triclinic As1 Hf2 S7 Ti1 Zr1 [No. 1] (far pair) was studied in rVV10, where its pair interaction energy E_int (negative values indicate attraction) equals -0.446 eV.
rhombohedral Ag13 Bi6 Mn2 O18 [No. 160] (far pair) was studied in SevenNet-l3i5 (machine-learned potential) (remark: doubtful), where its pair interaction energy E_int (negative values indicate attraction) equals 0.272 eV.
Within hybrid DFT (HSE06), rhombohedral Ga8 Ru3 Sc3 Zn1 [No. 160] (middle pair) (remark: doubtful: it includes the strain energy of another functional's geometry) is found to have a pair interaction energy E_int (negative values indicate attraction) of 0.272 eV.
Within PET-OMat-S (machine-learned potential), triclinic Ni1 Si5 Zr6 [No. 2] (far pair) is found to have a pair interaction energy E_int (negative values indicate attraction) of 0.155 eV.
Within rVV10, monoclinic Li5 Nb2 O8 Pb1 [No. 3] (close pair) (remark: doubtful: it includes the strain energy of another functional's geometry) is found to have a pair interaction energy E_int (negative values indicate attraction) of -1.610 eV.
Within hybrid DFT (HSE06), orthorhombic Ir11 Nb4 Ta1 [No. 40] (far pair) (remark: doubtful: it includes the strain energy of another functional's geometry) is found to have a pair interaction energy E_int (negative values indicate attraction) of 0.050 eV.
tetragonal Co7 Fe8 Re1 [No. 139] (close pair) was studied in MACE-MPA-0 (machine-learned potential), where its pair interaction energy E_int (negative values indicate attraction) equals -0.146 eV.
triclinic Pt1 Rh3 Ru8 [No. 2] (middle pair) was studied in MACE-MPA-0 (machine-learned potential), where its pair interaction energy E_int (negative values indicate attraction) equals -0.012 eV.